First-principles data

compound; space group; system; method; remark; interaction energy of the pair (negative for attraction) [eV]
W₈Ge₂GaSi₁₃; I4mm, No. 107; short dopant–dopant distance; r2SCAN+SOC; doubtful: it includes the strain energy of another functional's geometry; 0.136
Zn₆Cd₅MgS₉Se₃; Cm, No. 8; large pair separation; SCAN+rVV10; doubtful: it includes the strain energy of another functional's geometry; 0.200
Ca4Mg2Pd5AuAs8; P-42m; far pair; TM; doubtful: it includes the strain energy of another functional's geometry; 0.014
VMn₇B₈; C2, No. 5; short dopant–dopant distance; hybrid DFT (HSE06); doubtful: it includes the strain energy of another functional's geometry; -0.168